First-principles data

Within DFT-r2SCAN, SnGeSi8C10 [P1, triclinic] (remark: doubtful: it includes the strain energy of another functional's geometry) is found to have a ΔE_mix vs. Cm SnSi4C5 and Cm GeSi4C5 of 5.255 meV per atom.